Ge2S3Br2 (P-1): calculated and measured properties

Density. In the lab it is 3.36 g/cm³ (triclinic, calculated from X-ray cell). Calculations give 3.45 g/cm³ with r2SCAN+rVV10.